First-principles data

Within r2SCAN, Mn4Fe3Ga2 (P-1) is found to have a net magnetic moment of 0.00 μB/atom.
Within r2SCAN+rVV10, Na1 O3 Pa1 (R3̄c) is found to have a net magnetic moment of 0.00 μB/atom.